Zn replacing Al at the (211) twin in θ-phase CuAl2, solute coverage of 1.36 nm⁻²
functional: r²SCAN
remark: may include another fault beside the boundary
minimum Zn-Cu distance: 2.45 Å
minimum Zn-Al distance: 2.54 Å
Bader charge of the Zn solute: -0.48 e
grain boundary expansion relative to the clean boundary, measured along the boundary normal: -0.01 Å